Computed values

crystal	system	theory	vertical distance above the highest heavy atom of the adsorbate-free surface [Å]
OH-terminated α-cristobalite SiO₂(101) bearing 4.9 single Si–OH groups per square nanometer	Br atom (bonded to Ta; Br-Ta 2.48 Å; one of 4 alike) of intact adsorbed TaBr5, adsorbate coverage of 0.61 per nm²	r2SCAN+rVV10	1.5